According to PBEsol, CaMgZn$_{2}$Al (space group No. 119) (remark: without LO-TO splitting) has a highest phonon wavenumber at q = 0 (without LO–TO splitting) of 276 cm⁻¹.
According to PET-OMAD-S+D3(BJ) (machine-learned potential), WAlO4 (space group C2/m) (+2% biaxial strain in the (001) plane) (remark: without LO-TO splitting) has a highest phonon wavenumber at q = 0 (without LO–TO splitting) of 863 cm⁻¹.
According to PET-OMat-S (machine-learned potential), OsAs4 (space group C2221) (remark: without LO-TO splitting) has a highest phonon wavenumber at q = 0 (without LO–TO splitting) of 283 cm⁻¹.
According to r2SCAN, GaBr$_{2}$I (space group No. 194) (-1% biaxial strain in the (11-20) plane) (remark: without LO-TO splitting) has a highest phonon wavenumber at q = 0 (without LO–TO splitting) of 200 cm⁻¹.
At the PBEsol level, K$_{2}$BaO$_{2}$ (space group No. 164) (remark: without LO-TO splitting) shows a highest phonon wavenumber at q = 0 (without LO–TO splitting) of 339 cm⁻¹.
At the r2SCAN level, TiNbCr4 (space group F-43m) (remark: without LO-TO splitting) shows a highest phonon wavenumber at q = 0 (without LO–TO splitting) of 417 cm⁻¹.
According to PBEsol, ScMo$_{2}$B$_{4}$ (space group No. 71) (remark: without LO-TO splitting) has a highest phonon wavenumber at q = 0 (without LO–TO splitting) of 742 cm⁻¹.
According to PBEsol, TaCoIr$_{2}$ (space group No. 119) (remark: without LO-TO splitting) has a highest phonon wavenumber at q = 0 (without LO–TO splitting) of 198 cm⁻¹.
According to r2SCAN+D3(BJ), TiSn3Se8 (space group P2/m) (+2.4% uniaxial strain along [100]) (remark: without LO-TO splitting) has a highest phonon wavenumber at q = 0 (without LO–TO splitting) of 273 cm⁻¹.
According to r2SCAN, ordered AlP$_{0.5}$As$_{0.5}$ (space group No. 166) (remark: without LO-TO splitting) has a highest phonon wavenumber at q = 0 (without LO–TO splitting) of 358 cm⁻¹.
According to r2SCAN, ScAl4P5 (space group I-4) (remark: without LO-TO splitting) has a highest phonon wavenumber at q = 0 (without LO–TO splitting) of 422 cm⁻¹.
At the HSE06 level, LiCo$_{2}$Si (space group No. 225) (on the lattice of LiRh2Si) (remark: doubtful; without LO-TO splitting) shows a highest phonon wavenumber at q = 0 (without LO–TO splitting) of 475 cm⁻¹.